{"formula": "AlB2-type scandium diboride", "sg": "P6/mmm, No. 191", "case": "Pb-for-Sc substitution, 1 in 8", "xc": "LAK", "remark": "doubtful: it includes the strain energy of another functional's geometry", "substitution energy E_sub [eV]": 6.48}
{"formula": "tetragonal CoNi4", "sg": "I4/m, No. 87", "xc": "r2SCAN+rVV10", "density of states N(E) averaged over approximately E_F ± 0.2 eV [states/eV per atom]": 1.135, "spin polarization around the Fermi energy [%]": -75.96, "largest atomic spin magnetic moment [μ_B]": 1.995}
{"formula": "tetragonal CuGa2Te4", "sg": "I-42m, No. 121", "case": "neutral Ga-on-Te antisite defect, 35-atom cell, from the pure elements", "xc": "HSE06 hybrid DFT", "remark": "doubtful: it includes the strain energy of another functional's geometry", "formation energy [eV]": 0.81}
{"formula": "tetragonal NbCuAl2", "sg": "P4/mmm, No. 123", "xc": "HISS", "density of states N(E) averaged over approximately E_F ± 0.4 eV [states/eV per atom]": 0.197}
{"formula": "CrPt5", "sg": "P4/mmm", "case": "(110) surface, 7.7 Å film", "xc": "HSE06 hybrid DFT", "remark": "doubtful: it includes the strain energy of another functional's geometry", "surface formation energy [J/m^2]": 2.11}
{"formula": "Li2ReBr6", "sg": "P-31m", "xc": "HSE06 hybrid DFT", "remark": "not the ground state; doubtful", "effective mass of electrons [m_e]": 2.23}
{"formula": "monoclinic TiNb2Si5Ge", "sg": "C2, No. 5", "xc": "r2SCAN+SOC", "ΔE_f [eV/atom]": -0.50}
{"formula": "tetragonal HfTi2Al2 (100)", "sg": "P4/mbm, No. 127", "case": "14.7 Å film", "xc": "DFT (PBEsol)", "density of states N(E) averaged over approximately E_F ± 0.2 eV [states/eV per atom]": 1.136}